First-principles data

According to r2SCAN ΔSCF on r2SCAN+rVV10 geometries, a surface Cu atom (bonded to O, and to O of the adsorbate; 0.6 Å below the adsorbate-free surface's top heavy atom; one of 2 alike) beside reacted hexafluoroacetylacetone (enol) (split into C5HF6O2 (on Cu) and H (on O)) on clean Cu2O(111) surface (0.81 nm⁻² coverage) (remark: its lab check passed, but had no case like this; another termination may be more stable; the surface is metastable, as it has a lower form; includes a rearrangement of the slab; other products may be lower; less sure for a transition metal in a compound) has a Cu 2p3/2 BE shift from the substrate signal of 0.26 eV, an initial-state Cu 2p3/2 chemical shift referenced to the substrate signal of -0.23 eV and a final-state (screening) contribution to the Cu 2p3/2 binding energy shift from the substrate line of 0.49 eV.